Computed values

When an In atom (bonded to 6 O; 2.85 Å from the defect) at interstitial H (charge -1; as a hydroxyl; nearest metals Zn at 2.6 Å, Zn at 2.6 Å, Ga at 2.6 Å, Ga at 2.6 Å and In at 2.9 Å) in non-crystalline In–Ga–Zn oxide with [In]:[Ga]:[Zn] = 1:1:2 is calculated with LAK on r²SCAN geometries (remark: such values missed their lab check, which had only other elements; a learned potential made the glass; metals trap two of the electrons, and in HSE06 such forms are almost never as stable as charge +1; includes a lasting rearrangement of the glass; the sign means little, as η is near 1), the ¹¹⁵In NMR quadrupolar coupling parameter C_Q is 160 MHz.
When an In atom (bonded to 5 O at 2.10 to 2.22 Å) in non-crystalline In–Ga–Zn oxide with [In]:[Ga]:[Zn] = 1:2:1 (defect-free, quenched sample 2) is calculated with r2SCAN (remark: such values missed their lab check, which had only other elements; a learned potential made the glass), the ¹¹⁵In NMR quadrupolar coupling parameter C_Q is -189 MHz and the EFG tensor asymmetry is 0.52.
We ran HSE06 on r²SCAN geometries on an In atom (bonded to 5 O; 4.00 Å from the defect) at an O vacancy holding one H (charge -1; as H on metal; the missing O was bonded to 3 In; nearest metals In at 2.1 Å, In at 2.1 Å, In at 2.2 Å, Ga at 3.3 Å and In at 3.3 Å) in amorphous In-Ga-Zn oxide (In:Ga:Zn = 2:1:2) (remark: such values missed their lab check, which had only other elements; a learned potential made the glass; metals trap two of the electrons, and in HSE06 such forms are almost never as stable as charge +1) and found that its ¹¹⁵In NMR quadrupolar coupling parameter C_Q is 242 MHz.
We ran r2SCAN on an In atom (with a share of the trapped electrons; neighbours O at 2.10, 2.17, 2.31 and 2.33 Å; nearest metal Zn at 2.57 Å; 1.66 Å from the defect) at an O vacancy (charge 0; the missing O was bonded to 3 In and 1 Zn; nearest metals In at 1.7 Å, Zn at 1.7 Å, In at 2.3 Å, In at 2.6 Å and Ga at 3.6 Å) in InGaZnO4 (amorphous) (remark: such values missed their lab check, which had only other elements; a learned potential made the glass) and found that its ¹¹⁵In NMR quadrupolar coupling parameter C_Q is -296 MHz and its EFG tensor asymmetry is 0.54.
We ran HSE06 on r²SCAN geometries on an In atom (with a share of the trapped electrons; neighbours O at 2.14, 2.18 and 2.20 Å; nearest metal In at 2.84 Å; 4.04 Å from the defect) at interstitial H (charge -1; as a hydroxyl; nearest metals Zn at 2.5 Å, Zn at 2.6 Å, Zn at 2.6 Å, In at 2.9 Å and In at 2.9 Å) in non-crystalline In–Ga–Zn oxide with [In]:[Ga]:[Zn] = 5:1:3 (remark: such values missed their lab check, which had only other elements; a learned potential made the glass; metals trap two of the electrons, and in HSE06 such forms are almost never as stable as charge +1; includes a lasting rearrangement of the glass) and found that its ¹¹⁵In NMR quadrupolar coupling parameter C_Q is 335 MHz and its EFG tensor asymmetry is 0.55.
We ran r²SCAN with semicore states on an In atom (bonded to 5 O at 2.09 to 2.36 Å) in non-crystalline In–Ga–Zn oxide with [In]:[Ga]:[Zn] = 3:1:2 (defect-free, quenched sample 4) (remark: such values missed their lab check, which had only other elements; a learned potential made the glass) and found that its ¹¹⁵In NMR quadrupolar coupling parameter C_Q is -262 MHz.
We ran LAK on r²SCAN geometries on an In atom (neighbours O at 2.12, 2.12, 2.13 and 2.18 Å; H at 1.80 Å; nearest metal Ga at 3.12 Å; 1.8 Å from the defect) at interstitial H (charge -1; as H on metal; nearest metals In at 1.8 Å, In at 2.0 Å, Ga at 2.8 Å, In at 3.0 Å and Ga at 3.1 Å) in a-InGaO (In:Ga = 3:1) (remark: such values missed their lab check, which had only other elements; a learned potential made the glass; usually not the lowest form at this charge) and found that its ¹¹⁵In NMR quadrupolar coupling parameter C_Q is 243 MHz and its EFG tensor asymmetry is 0.86.
When an In atom (bonded to 6 O; 3.67 Å from the defect) at interstitial H (charge -1; as a hydroxyl; nearest metals In at 2.6 Å, In at 2.7 Å, In at 2.8 Å, In at 2.9 Å and In at 3.0 Å) in amorphous In2O3 is calculated with r2SCAN (remark: such values missed their lab check, which had only other elements; a learned potential made the glass; metals trap two of the electrons, and in HSE06 such forms are almost never as stable as charge +1; includes a lasting rearrangement of the glass; the sign means little, as η is near 1), the ¹¹⁵In NMR quadrupolar coupling parameter C_Q is -97 MHz and the EFG tensor asymmetry is 0.97.
When an In atom (neighbours O at 2.11, 2.13, 2.20, 2.33 and 2.34 Å; H at 1.81 Å; nearest metal Ga at 2.97 Å; 1.81 Å from the defect) at an O vacancy holding two H (charge 0; as two H on metals; the missing O was bonded to 3 In and 1 Zn; nearest metals Zn at 2.1 Å, In at 2.2 Å, In at 2.3 Å, In at 2.5 Å and Zn at 3.1 Å) in non-crystalline In–Ga–Zn oxide with [In]:[Ga]:[Zn] = 4:2:3 is calculated with HSE06 on r²SCAN geometries (remark: such values missed their lab check, which had only other elements; a learned potential made the glass), the ¹¹⁵In NMR quadrupolar coupling parameter C_Q is -297 MHz and the EFG tensor asymmetry is 0.85.
We ran HSE06 on r²SCAN geometries on an In atom (bonded to 6 O; 3.43 Å from the defect) at interstitial H (charge -1; as a hydroxyl; nearest metals Zn at 2.5 Å, Zn at 2.5 Å, Zn at 2.6 Å, In at 2.6 Å and In at 2.6 Å) in amorphous In-Zn oxide (In:Zn = 1:1) (remark: such values missed their lab check, which had only other elements; a learned potential made the glass; metals trap two of the electrons, and in HSE06 such forms are almost never as stable as charge +1; the sign means little, as η is near 1) and found that its ¹¹⁵In NMR quadrupolar coupling parameter C_Q is -165 MHz.
We ran r2SCAN on an In atom (bonded to 5 O; 3.65 Å from the defect) at interstitial H (charge +1; as a hydroxyl; nearest metals Zn at 2.7 Å, In at 2.7 Å, In at 2.9 Å, Zn at 3.0 Å and In at 3.2 Å) in a-InZnO (In:Zn = 2:1) (remark: such values missed their lab check, which had only other elements; a learned potential made the glass) and found that its ¹¹⁵In NMR quadrupolar coupling parameter C_Q is 207 MHz and its EFG tensor asymmetry is 0.57.
When an In atom (bonded to 5 O at 2.05 to 2.23 Å) in non-crystalline In–Ga–Zn oxide with [In]:[Ga]:[Zn] = 2:1:1 (defect-free, quenched sample 1) is calculated with LAK on r²SCAN geometries (remark: such values missed their lab check, which had only other elements; a learned potential made the glass), the ¹¹⁵In NMR quadrupolar coupling parameter C_Q is -252 MHz.
We ran r2SCAN on an In atom (bonded to 6 O at 2.07 to 2.59 Å) in amorphous In-Ga oxide (In:Ga = 1:1) (defect-free, quenched sample 2) (remark: such values missed their lab check, which had only other elements; a learned potential made the glass) and found that its ¹¹⁵In NMR quadrupolar coupling parameter C_Q is -243 MHz and its EFG tensor asymmetry is 0.75.
We ran LAK on r²SCAN geometries on an In atom (bonded to 5 O; to 6 O without the defect; 2.66 Å from the defect) at an O vacancy (charge +2; the missing O was bonded to 4 In; nearest metals In at 2.4 Å, In at 2.4 Å, In at 2.5 Å, In at 2.7 Å and Zn at 3.0 Å) in a-InZnO (In:Zn = 1:2) (remark: such values missed their lab check, which had only other elements; a learned potential made the glass; the structure isn't a minimum in HSE06) and found that its ¹¹⁵In NMR quadrupolar coupling parameter C_Q is 250 MHz.
We ran r2SCAN on an In atom (with a share of the trapped electrons; neighbours O at 2.12, 2.16, 2.21 and 2.24 Å; nearest metal Ga at 2.77 Å; 2.04 Å from the defect) at an O vacancy (charge 0; the missing O was bonded to 2 In, 1 Ga and 1 Zn; nearest metals Ga at 1.3 Å, In at 2.0 Å, In at 2.4 Å, Zn at 2.5 Å and In at 3.5 Å) in amorphous In-Ga-Zn oxide (In:Ga:Zn = 4:1:1) (remark: such values missed their lab check, which had only other elements; a learned potential made the glass) and found that its ¹¹⁵In NMR quadrupolar coupling parameter C_Q is 327 MHz and its EFG tensor asymmetry is 0.52.
When an In atom (bonded to 5 O; 3.99 Å from the defect) at an O vacancy holding two H (charge 0; as two H on metals; the missing O was bonded to 2 In, 1 Ga and 1 Zn; nearest metals Ga at 2.2 Å, Zn at 2.2 Å, In at 2.2 Å, In at 2.3 Å and In at 3.6 Å) in non-crystalline In–Ga–Zn oxide with [In]:[Ga]:[Zn] = 10:1:1 is calculated with LAK on r²SCAN geometries (remark: such values missed their lab check, which had only other elements; a learned potential made the glass), the ¹¹⁵In NMR quadrupolar coupling parameter C_Q is -331 MHz.
When an In atom (bonded to 6 O at 2.10 to 2.55 Å) in amorphous In-Ga-Zn oxide (In:Ga:Zn = 5:1:6) (defect-free, quenched sample 3) is calculated with r2SCAN (remark: such values missed their lab check, which had only other elements; a learned potential made the glass), the ¹¹⁵In NMR quadrupolar coupling parameter C_Q is 260 MHz and the EFG tensor asymmetry is 0.27.
When an In atom (neighbours O at 2.09, 2.17, 2.21, 2.31 and 2.32 Å; H at 1.86 Å; nearest metal Ga at 2.91 Å; 1.86 Å from the defect) at interstitial H (charge -1; as H on metal; nearest metals In at 1.9 Å, In at 2.0 Å, Zn at 2.8 Å, In at 2.9 Å and Ga at 3.2 Å) in non-crystalline In–Ga–Zn oxide with [In]:[Ga]:[Zn] = 1:4:1 is calculated with HSE06 on r²SCAN geometries (remark: such values missed their lab check, which had only other elements; a learned potential made the glass; usually not the lowest form at this charge; the sign means little, as η is near 1), the ¹¹⁵In NMR quadrupolar coupling parameter C_Q is -212 MHz and the EFG tensor asymmetry is 0.95.
We ran r2SCAN on an In atom (bonded to 6 O at 2.12 to 2.27 Å) in non-crystalline In–Ga–Zn oxide with [In]:[Ga]:[Zn] = 2:2:1 (defect-free, quenched sample 1) (remark: such values missed their lab check, which had only other elements; a learned potential made the glass) and found that its ¹¹⁵In NMR quadrupolar coupling parameter C_Q is 166 MHz and its EFG tensor asymmetry is 0.66.